{"formula": "BaAl2SnO6", "sg": "R32", "case": "at 3 GPa", "xc": "PBEsol", "remark": "doubtful: the gap is so narrow that the bands may be inverted", "directionally averaged hole effective mass (harmonic mean) [m_0]": 0.975}
{"formula": "Ga2Al3As3Sb2", "sg": "R3m, No. 160", "case": "+2% biaxial strain parallel to (11-20)", "xc": "PBEsol", "out-of-plane strain normal to (11-20) [%]": -1.231}